First-principles data

Q: What does GGA-PBEsol give for the impurity-diffusion jump of one zirconium atom into a neighboring copper vacancy in cubic Cu [Fm-3m, #225] (jump distance 2.53 Å, fractional displacement (0, 0.5, 0.5)) (remark: not checked against measurements; may depend on the cell's size)?
A: The activation barrier for the jump is 0.11 eV.

Task: estimate the CCSD(T)//PBE0-D3(BJ) result for the gas-phase reaction PEt3 + NH3 → PEt2(NH2) + C2H6 (remark: not checked against measurements).
Answer: ΔH_rxn at 298 K -17.4 kJ mol⁻¹

Q: What does r2SCAN+rVV10 give for a vacuum-separated HfO2 (101) slab containing 6 cation planes and constructed from the tetragonal structure (space group P42/nmc) (indexed with a = 3.6 Å, b = 3.6 Å, c = 5.2 Å, coverage of 2 H2O per 45 Å² on each surface) (remark: not checked against measurements; sensitive to the arrangement of H)?
A: The mean bond length in cation plane 1 from the higher-E_vac surface is 2.114 Å, the mean bond length in cation plane 2 from the higher-E_vac surface is 2.119 Å, the mean bond length in cation plane 3 from the higher-E_vac surface is 2.133 Å, the mean bond length in cation plane 4 from the higher-E_vac surface is 2.137 Å, the mean bond length in cation plane 5 from the higher-E_vac surface is 2.121 Å and the mean bond length in cation plane 6 from the higher-E_vac surface is 2.114 Å.

Q: What does PBE0-D3(BJ)//ωB97X-D3(BJ) give for the gas-phase dissociative electron attachment e⁻ + PhNMe2 → Ph + NMe2⁻ (parent molecule: N,N-dimethylaniline) (remark: not checked against measurements)?
A: The 0 K thermochemical threshold energy is 3.51 eV.